Computed values

| Formula | System | Method | Remark | Incorporation energy of ½Cl2 into the O vacancy (initial charge 0, final charge +1, Fermi energy at the CBM, negative if exothermic) [eV] | Incorporation energy of ½Cl2 into the O vacancy (initial charge +2, final charge +1, Fermi energy at the CBM, negative if exothermic) [eV] |
|---|---|---|---|---|---|
| Cl on O's site in amorphous InGaZnO4 | at an O site originally bonded to Ga at 1.83 Å, Zn at 1.93 Å, Zn at 1.96 Å | HSE06 (relaxed in HSE06) | a learned potential made the glass; not checked against measurements; one site in one model | -2.35 | -1.84 |